Calculated properties

r2SCAN+rVV10 predicts that AlH$_{3}$O$_{6}$W in P6$_{3}$, No. 173 has a density of 4.64 g/cm³, an energy above competing phases of 48 meV/atom and a cohesive energy of 5.32 eV/atom. Experiment gives AlH3O6W (anthoinite) a density of 4.8 g/cm³ (measured specific gravity).
r2SCAN predicts that Cu$_{2}$GeSiZr$_{2}$ in I4mm, No. 107 has a density of 7.12 g/cm³, an energy above competing phases of 3 meV/atom, a cohesive energy of 5.29 eV/atom and a states at Fermi level of 0.28 per eV per atom.
r2SCAN+rVV10 gives Ba$_{5}$Hf$_{4}$N$_{10}$Ta in P4/n, No. 85 a density of 8.17 g/cm³, a cohesive energy of 6.27 eV/atom and a states at Fermi level of 0.19 per eV per atom.
r2SCAN predicts that AlF$_{7}$Zr in P2$_{1}$/c, No. 14 has a density of 4.00 g/cm³, an energy above competing phases of 7 meV/atom and a cohesive energy of 5.67 eV/atom.
r2SCAN+rVV10 predicts that Be$_{3}$Ca$_{4}$F$_{12}$O$_{4}$Se in P1, No. 1 has a density of 3.34 g/cm³, an energy above competing phases of 18 meV/atom and a cohesive energy of 5.29 eV/atom.
r2SCAN predicts that Co$_{3}$Ni$_{3}$Ti$_{2}$ in P$\bar{6}$m2, No. 187 has a density of 8.07 g/cm³, an energy above competing phases of 59 meV/atom, a cohesive energy of 4.96 eV/atom and a states at Fermi level of 0.60 per eV per atom.
r2SCAN+rVV10 gives RbNbSe2 in P63/mmc a density of 5.90 g/cm³, an energy above competing phases of 59 meV/atom and a cohesive energy of 4.41 eV/atom.
PBEsol gives In$_{7}$O$_{32}$PdSV$_{7}$ in P1, No. 1 a density of 4.66 g/cm³ and an energy above competing phases of 20 meV/atom.